First-principles data

When GaVC₂ [R3m, no. 160] is calculated with LDA, the m$_{e}$* is 0.56 m_0.

We ran PBE on monoclinic Sb$_{2}$SeTe$_{2}$ [Cm] (remark: doubtful: the gap is so narrow that the bands may be inverted) and found that its m$_{e}$* is 0.38 m_0.